DFT results

Crystal	Symmetry	System	Theory	Shortest phosphorus-aluminum distance [angstrom]	Shortest phosphorus-titanium distance [angstrom]	P–vacancy distance (vacancy on the nearest ideal Al site) [angstrom]	Jump length of P [angstrom]
TiAl3	I4/mmm, tetragonal	interstitial P (P_i) diffusion, kick-out path (P onto the Al site, Al ejected), highest saddle for diffusion in 3D, P bonded to 5 Al and 2 Ti, with off-lattice host Al	r2SCAN meta-GGA	2.15	2.17	1.23	2.12